First-principles data

Formula	Symmetry	Theory	Shortest distance from Rh to its first shell of neighbours [Å]	Longest distance from Rh to its first shell of neighbours [Å]
RhBr₃	C2/m	HSE06+D3	2.472	2.476